DFT results

Ti(cyclo[CCHCHCHCH]) adsorbed on Si/Ti-terminated Ti₅Si₃(0001) | r²SCAN+rVV10//rev-vdW-DF2 (remark: the same calculation in rev-vdW-DF2 missed its lab check; run without spin, with rev-vdW-DF2's change with spin added; the program warned about an electronic state) | formation energy, ΔE_form, using solid Ti, CH₄ gas and H₂ gas as references: 4.47 eV